Simulation summary

SrZn2O3 (space group Cmc21); HSE06; calculated minimum direct band gap 3.30 eV